According to TASK, a Si dangling bond (backed by two Ge and one O) with added S near the interface of HfO2/SiO2 on Si0.75Ge0.25(001) strained to Si (0.4 Å into the Si0.75Ge0.25 from interface 4, the lower (001) face of Si0.75Ge0.25 against SiO2) (remark: one site in one model; shallow levels aren't counted; a lower structure may be missing) has a q (E_VBM ≤ E_F ≤ E_CBM, Si₀.₇₅Ge₀.₂₅) of -1 e.
At the r2SCAN level, an O dangling bond (backed by one Si) with F in place of the O near the interface of SiO2 on Si0.75Ge0.25(110) strained to Si (5.8 Å into the amorphous SiO2 from interface 1) (remark: one site in one model; shallow levels aren't counted) shows a q (E_VBM ≤ E_F ≤ E_CBM, Si₀.₇₅Ge₀.₂₅) of 0.00 e.